GGA-PBEsol run on Co2Ni8Pt(001) surface (space group C2/m), 5.4 Å film finished: surface energy σ = 2.95 J/m2
r²SCAN run on Tl2MnSnCl6 (space group R-3), (11-20) surface, 11.1 Å film (remark: not the ground state; doubtful: it includes the strain energy of another functional's geometry) finished: surface energy σ = 0.11 J/m2
r²SCAN run on titanium (Ti) (space group P6/mmm), (10-11) surface, 20.5 Å film finished: surface energy σ = 2.21 J/m2 [measured: Ti (phase not stated): mean surface energy 1.69 J/m² (at the melting point)]
r²SCAN run on LaMgPd4Sc2(11-20) surface (space group R-3m), 4.6 Å film finished: surface energy σ = 1.14 J/m2
GGA-PBEsol run on BFeSr(100) surface (space group P4/nmm), 5.5 Å film finished: surface energy σ = 1.48 J/m2
PET-OMat-S (machine-learned potential) run on Si6TaTi2(001) surface (space group C222), 13.1 Å film finished: surface energy σ = 1.63 J/m2
SevenNet-l3i5 (machine-learned potential) run on Ta4NbGe3 (space group I4/mcm), (001) surface, 11.4 Å film finished: surface energy σ = 1.65 J/m2
HSE run on PbCdSnTe3 (space group Imm2), (010) surface, 9.4 Å film (remark: doubtful: it includes the strain energy of another functional's geometry) finished: surface energy σ = 0.19 J/m2
r²SCAN run on Sb4Ta5(001) surface (space group I4/m), 5.3 Å film finished: surface energy σ = 1.57 J/m2
GGA-PBEsol run on Ba8ZnGa2 (space group C2/m), (110) surface, 5.5 Å film finished: surface energy σ = 0.34 J/m2
PET-OMat-S (machine-learned potential) run on Pd5Sn (space group Cmme), (110) surface, 6.8 Å film finished: surface energy σ = 1.15 J/m2
HSE run on CuInNbRh(110) surface (space group F-43m), 6.7 Å film (remark: doubtful: it includes the strain energy of another functional's geometry) finished: surface energy σ = 1.83 J/m2
HISS run on Ni4Zn(10-11) surface (space group R-3m), 6.5 Å film (remark: doubtful: it includes the strain energy of another functional's geometry) finished: surface energy σ = 1.01 J/m2
GGA-PBEsol run on GeNNiSr(100) surface (space group P4/nmm), 5.6 Å film finished: surface energy σ = 1.30 J/m2
SevenNet-0 (machine-learned potential) run on ordered ScIn0.8Ga0.2(110) surface (space group P4/mmm), 9.0 Å film finished: surface energy σ = 0.94 J/m2
GGA-PBEsol run on Be2Hf(11-20) surface (space group P6/mmm), 3.8 Å film finished: surface energy σ = 2.58 J/m2
MACE-MPA-0 (machine-learned potential) run on ordered InP0.25As0.75(11-20) surface (space group R-3m), 5.9 Å film finished: surface energy σ = 0.55 J/m2
LDA run on O4Sr5(101) surface (space group I4/m), 8.8 Å film (remark: doubtful: it includes the strain energy of another functional's geometry) finished: surface energy σ = 0.64 J/m2
r2SCAN+D3(BJ)-ATM run on ordered Mg2In2.5Ga0.5(100) surface (space group P-1), 10.2 Å film finished: surface energy σ = 0.71 J/m2
rVV10 run on GePdPt(100) surface (space group I-4m2), 9.9 Å film (remark: doubtful: it includes the strain energy of another functional's geometry) finished: surface energy σ = 1.29 J/m2
PET-OMat-S (machine-learned potential) run on CoTeY3(010) surface (space group P21/m), 9.7 Å film finished: surface energy σ = 0.92 J/m2
HSE run on AlO4W(010) surface (space group P21/c), 6.8 Å film (remark: doubtful: it includes the strain energy of another functional's geometry) finished: surface energy σ = 0.98 J/m2
GGA-PBEsol run on Rh2YZn2(101) surface (space group P4/mbm), 11.2 Å film (remark: doubtful: the cell, or its vacuum, may be too small for this result) finished: surface energy σ = 1.35 J/m2
r²SCAN run on CaCuGe2Pt(100) surface (space group I-4m2), 6.3 Å film finished: surface energy σ = 1.08 J/m2
r²SCAN run on Au3Pt(110) surface (space group Pmmm), 7.0 Å film finished: surface energy σ = 1.07 J/m2
GAM run on Rb2CdZn2S4 (space group C2/m), (010) surface, 7.7 Å film (remark: doubtful: it includes the strain energy of another functional's geometry) finished: surface energy σ = 0.42 J/m2
HSE run on Cu2ZnO3 (space group Pmmn), (100) surface, 7.8 Å film (remark: doubtful: it includes the strain energy of another functional's geometry) finished: surface energy σ = 0.58 J/m2
SevenNet-0+D3(BJ) (machine-learned potential) run on CdO6Sr2Te(010) surface (space group C2/m), 8.6 Å film finished: surface energy σ = 1.15 J/m2
optB88-vdW run on CoFeNi2(11-20) surface (space group P-3m1), 7.4 Å film (remark: doubtful: it includes the strain energy of another functional's geometry) finished: surface energy σ = 2.75 J/m2
HISS run on Sr2AlO4 (space group I4/mmm), (001) surface, 12.4 Å film (remark: doubtful: it includes the strain energy of another functional's geometry) finished: surface energy σ = 0.60 J/m2
LDA run on Ag3Cu2 (space group I4/mmm), (110) surface, 5.9 Å film (remark: doubtful: it includes the strain energy of another functional's geometry) finished: surface energy σ = 1.44 J/m2
optB86b-vdW run on Ag8Y(101) surface (space group I4/mmm), 7.6 Å film (remark: doubtful: it includes the strain energy of another functional's geometry) finished: surface energy σ = 1.14 J/m2